PBEsol on r2SCAN geometries predicts that Bi at an Ta site in a-Cu$_{50}$Ta$_{50}$ (mean across local environments, one per site) (remark: not checked against measurements; a learned potential made the glass; only 2 sites gave a value; sites were chosen for an easy hop of the host's atom) has a defect-pair binding energy with a neighbouring V_Ta (positive: attractive, negative: repulsive) of 0.66 eV.